Calculated properties

At the r2SCAN+rVV10 level, a vacuum-separated ZrO2 (101) slab containing 6 cation planes and constructed from the non-centrosymmetric orthorhombic structure (space group Pca2_1) (polar direction c, 37 Å² surface cell with 1 H⁺ attached to the negative face and 1 OH⁻ to the positive face) (remark: not checked against measurements) shows a layer-averaged cation Bader charge (cation layer 1, numbered from the positive face of the polarisation) of 2.62 e, a layer-averaged cation Bader charge (cation layer 2, numbered from the positive face of the polarisation) of 2.66 e, a layer-averaged cation Bader charge (cation layer 3, numbered from the positive face of the polarisation) of 2.68 e, a layer-averaged cation Bader charge (cation layer 4, numbered from the positive face of the polarisation) of 2.68 e, a layer-averaged cation Bader charge (cation layer 5, numbered from the positive face of the polarisation) of 2.68 e and a layer-averaged cation Bader charge (cation layer 6, numbered from the positive face of the polarisation) of 2.61 e. At the r2SCAN+rVV10 level, a vacuum-separated HfO2 (001) slab containing 3 cation planes and constructed from the non-centrosymmetric orthorhombic structure (space group Pca2_1) (polar axis along c, clean surfaces) (remark: not checked against measurements; it may have no barrier to the lower form; only metastable) shows a layer-averaged cation Bader charge (cation layer 1, numbered from the positive face of the polarisation) of 2.57 e, a layer-averaged cation Bader charge (cation layer 2, numbered from the positive face of the polarisation) of 2.65 e and a layer-averaged cation Bader charge (cation layer 3, numbered from the positive face of the polarisation) of 2.59 e.